First-principles data

| formula | space group | system | theory | remark | result |
|---|---|---|---|---|---|
| CaMgGe(100) surface | Pnma | 7.4 Å slab | GW (G0W0@r²SCAN) | - | calculated E_gap 0.30 eV |
| Mo2Se3Te | Pm | isolated sheet, layer number N = 1 | DFT (LDA) | doubtful | work function Φ 5.36 eV |
| BaIr | P63/mmc | (11-20) surface, 5.3 Å film | DFT-HSE06 | doubtful | work function Φ 1.61 eV |
| HfNb2VN4 | P3m1 | Nb(V) (q = 0), 32-site supercell, all Δμ = 0 relative to the elemental phases | DFT-r2SCAN | - | energy of formation -0.57 eV |
| CdAs2(100) surface | P21/c | 9.6 Å slab | HSE12s | - | calculated lowest direct bandgap 1.164 eV |
| TaW2ReSe8 | Pmm2 | - | HSE06+D3(BJ) | - | net magnetic moment μ 0.03 Bohr magnetons per atom |
| PtTa2Te3Se3 | Cm | - | rVV10 | - | average DOS within approximately ±0.4 eV of the Fermi level 0.259 states/eV per atom; formation energy referenced to the C2/m phases of PtTa2Se6 and PtTa2Te6 5.066 meV/atom |
| BaCo2Ga9 | P6/mmm | H(i) (q = 0), 24-site supercell, all Δμ = 0 relative to the elemental phases | r²SCAN+SOC | - | energy of formation 0.36 eV |
| Ti6In2N | P-3m1 | (10-10) surface, 20.4 Å film | HSE12s | - | calculated E_gap 0.00 eV |
| NiPtSi2 | Pmn21 | - | OFR2 | - | average DOS within approximately ±0.4 eV of the Fermi level 0.285 states/eV per atom; formation energy referenced to the Pnma phases of NiSi and PtSi 15.23 meV/atom |
| Ba3Sr3Bi2SbCl3 | Cm | - | DFT-PBEsol | - | calculated E_gap 0.76 eV |
| Ca5Sn2Sb | Fmmm | Pb substituting for Sn, 1 in 8 | DFT (LDA) | doubtful: it includes the strain energy of another functional's geometry | ΔE_sub 0.16 eV |
| Zr3Ti3Ge2P | P-62m | - | DFT (LDA) | - | calculated E_gap 0.00 eV |
| Au4Ag3Sn2(100) surface | C2/m | 13.1 Å slab | DFT (LDA) | doubtful: it includes the strain energy of another functional's geometry | surface energy 1.17 J/m2 |
| Cs2AuH5 | I4mm | (100) surface, 9.3 Å film | WC | - | electron affinity χ 1.45 eV |
| NaCl-type BaPo(110) surface | - | 10.0 Å slab | SCAN+rVV10 | - | valence band maximum below the vacuum level 4.14 eV |